r2SCAN+D4 predicts that Bi2Te3 (P-3c1) has an exfoliation energy of 11.1 meV/Å². DFT-HSE06 gives Mn₃(PO₄)₂ (manganese(II) orthophosphate) (P2₁/c, #14) a largest atomic moment of 4.29 μB, a magnetisation of 0.00 T and a lead of parallel spins over the best other order of -19 meV per magnetic atom. DFT-r2SCAN predicts that Al3 C1 Nb3 (Fd-3m, #227) has a density of 6.02 g/cm³, an energy above competing phases of 34 meV/atom, a cohesive energy of 5.89 eV/atom and a states at Fermi level of 0.39 per eV per atom. r2SCAN+rVV10 predicts that the (0001) face of C5 Hg2 Ti6 (P6₃/mmc, #194) has a surface energy of 1.01 J/m².